Calculated properties

r2SCAN run on a-InGaZnO₄ (low density, 4.75 g/cc), Ga atom (bonded to 4 O; 3.64 Å from the defect) at an O vacancy holding one H (charge -1; as H on metal; the missing O was bonded to 2 In and 1 Zn; nearest metals In at 2.1 Å, In at 2.1 Å, Zn at 2.2 Å, Zn at 2.7 Å and Zn at 3.6 Å) (remark: such values missed their lab check; a learned potential made the glass; metals trap two of the electrons, and in HSE06 such forms are almost never as stable as charge +1) finished: quadrupole coupling C_Q of ⁷¹Ga = 16.2 MHz, field-gradient asymmetry η = 0.72
LAK on r²SCAN geometries run on amorphous In-Ga-Zn oxide (In:Ga:Zn = 1:3:2), Ga atom (bonded to 6 O; to 4 O without the defect; 3.80 Å from the defect) at interstitial H (charge -1; as H on metal; nearest metals In at 1.7 Å, Zn at 1.9 Å, Ga at 2.3 Å, Ga at 2.9 Å and In at 3.3 Å) (remark: such values missed their lab check; a learned potential made the glass; usually not the lowest form at this charge) finished: quadrupole coupling C_Q of ⁷¹Ga = 26.5 MHz